Simulation summary

| Compound | Symmetry | Case | Functional | Remark | Result | experiment |
|---|---|---|---|---|---|---|
| TaN | I41md | - | MS0 | doubtful: it includes the strain energy of another functional's geometry | energy of formation -1.08 eV per atom | TaN (phase not stated): formation enthalpy -252.4 kJ/mol (298 K) |
| Cu$_2$MoSe$_4$ | P$\bar{4}$2m, no. 111 | - | r2SCAN+rVV10 | - | volume 23.8 Å³ per atom | - |
| LaAl$_4$ | I4/mmm, no. 139 | neutral B in an interstitial position (B$_{i}$), 25-atom cell, La-rich | PBEsol | - | defect formation energy 1.83 eV | - |
| MgHfZr$_6$ | P4/mmm, no. 123 | neutral antisite Mg on the Zr sublattice (MgZr) (next to 4 Hf and 8 Zr), 32-atom cell | HSE06 | - | density of states within about 0.4 eV of the Fermi level 0.925 states/eV per atom | - |